The (4 3 -1) surface of WSi2 (C11b structure, unreconstructed, vicinal to (110), second lowest-energy edge termination in PBEsol at midway chemical potentials, whose least coordinated atom is Si with 5 neighbours, with 1 more Si atom per period than the crystal and its terraces would have) was studied in RPBE on rescaled PBEsol geometries (remark: not checked against measurements), where its surface formation energy (chemical potentials midway between the pure elements' limits) equals 2.2 J m-2. A strontium-for-titanium substitution in tetragonal perovskite lead(II) titanate (chemical potentials referenced to the elemental phases) was studied in r2SCAN with HSE06 band edges (remark: not converged with the cell's size; not checked against measurements), where its ΔH_f (E_F = E_VBM + E_g/2) equals 3.52 eV and its favoured charge state with the Fermi energy at the middle of the band gap equals -2 e. RuF₅ on the (0001) surface of ruthenium precovered with 9.8 oxygen atoms per nm² (periodic surface cell of 1.02 square nanometres) was studied in optB88-vdW//rev-vdW-DF2 (remark: the same calculation in rev-vdW-DF2 missed its lab check on clean surfaces; it binds differently on the clean surface), where its change in adsorption energy relative to the clean surface (positive = weaker binding) equals 2.22 eV. Within PBE0-D3(BJ)/SMD//B3LYP-D4, the breaking of the Ge-O bond in a cluster model of SiGe, Ge(SiH₃)₃-OH, by HF with H₃O⁺ participation in the aqueous phase (3 additional explicit water molecules, 1 M preassociated etchant, direct pathway without an adduct, not the lowest pathway found) (remark: this method missed its lab check; rough, as a constrained structure stands in for a saddle) is found to have a free energy of activation ΔG_act (25 °C, max. rise from reactants or any prior minimum) of 41.6 kJ mol⁻¹.